GGA-PBEsol gives 1L-GeS in the SnS-type phase (at +4% strain along the armchair axis with the other axis held, in a form that is relaxed from a start with the two planes slid opposite ways, and the metals close together between the chalcogens, on the polar form's lattice) (remark: not checked against measurements) a total energy with respect to the polar structure of 2.68 meV per 4-atom cell.
GGA-PBEsol gives an SnS-type monolayer of SnGeS2 (Ge and S above, Sn and S below) (in a form with no polar shift, on its own relaxed lattice) (remark: not checked against measurements) a total energy with respect to the polar structure of 57.43 meV per 4-atom cell.
DFT-LDA gives a single layer of SnS-type SnS (in a form that is relaxed from a start with the two planes slid opposite ways, and the metals close together between the chalcogens, on the polar form's lattice) (remark: not checked against measurements) a total energy with respect to the polar structure of 473.80 meV per 4-atom cell.